According to HSE, Ba2MgAgAu4Zn4 [C2/m, monoclinic] has a ΔEf of -0.45 eV atom⁻¹.

At the GGA-PBEsol level, TaAu4 [I4/m, tetragonal] shows a ΔEf of -0.03 eV atom⁻¹.